DFT results

MACE-MPA-0 (machine-learned potential) predicts that Hg2Zn2SSe3 (#160) has a shear modulus (Hill average) of 16.47 GPa, a Young's modulus (Hill average) of 44.32 GPa, an elastic constant C11 of 71.14 GPa, an elastic constant C12 of 32.82 GPa, an elastic constant C13 of 32.81 GPa and an elastic constant C33 of 93.70 GPa.
PET-OMat-S (machine-learned potential) predicts that Y6SnGeC2 (Fm-3m) has a shear modulus (Hill average) of 62.82 GPa, a Young's modulus (Hill average) of 149.8 GPa, a highest zone-centre vibration of the computed cell of 479.9 cm⁻¹, an energy of mixing from Y3SnC and Y3GeC in the Pm-3m structure of 2.978 meV/atom, a Poisson's ratio (Hill average) of 0.192 and a longitudinal speed of sound in a polycrystal of 5.506 km/s.
PET-OMat-S+D3(BJ) (machine-learned potential) gives AsSeI (P3m1) a shear modulus (Hill average) of 13.85 GPa, a Young's modulus (Hill average) of 35.05 GPa, an elastic constant C11 of 67.73 GPa, an elastic constant C12 of 21.48 GPa, an elastic constant C13 of 9.22 GPa and an elastic constant C33 of 30.33 GPa.
PET-OMAD-S (machine-learned potential) gives Ba2Te2SeS3 (#42) a shear modulus (Hill average) of 16.19 GPa, a Young's modulus (Hill average) of 42.74 GPa, a highest zone-centre vibration of the computed cell of 205.3 cm⁻¹, a Poisson's ratio (Hill average) of 0.320, a longitudinal speed of sound in a polycrystal of 3.426 km/s and a transverse speed of sound in a polycrystal of 1.763 km/s.
PBEsol predicts that CrIn2SbO8 (#65) has a shear modulus (Hill average) of 77.47 GPa, a Young's modulus (Hill average) of 204.1 GPa, a largest spin moment on one atom of 0.947 μB, a Poisson's ratio (Hill average) of 0.317, a longitudinal speed of sound in a polycrystal of 6.782 km/s and a transverse speed of sound in a polycrystal of 3.508 km/s.
SevenNet-l3i5 (machine-learned potential) predicts that YZrInGa (#99) has a shear modulus (Hill average) of 24.20 GPa, a Young's modulus (Hill average) of 66.13 GPa, an elastic constant C11 of 104.7 GPa, an elastic constant C12 of 61.40 GPa, an elastic constant C13 of 76.00 GPa and an elastic constant C33 of 109.9 GPa.
EAM (force field) gives Zr2PdCu3Al2 (#156) a shear modulus (Hill average) of 13.07 GPa, a Young's modulus (Hill average) of 37.62 GPa, an elastic constant C11 of 114.6 GPa, an elastic constant C12 of 109.6 GPa, an elastic constant C13 of 79.48 GPa and an elastic constant C33 of 173.7 GPa.
PBEsol predicts that CuCd2InS4 (#121) has a shear modulus (Hill average) of 21.64 GPa, a Young's modulus (Hill average) of 58.70 GPa, an elastic constant C11 of 83.19 GPa, an elastic constant C12 of 59.35 GPa and an elastic constant C13 of 60.24 GPa.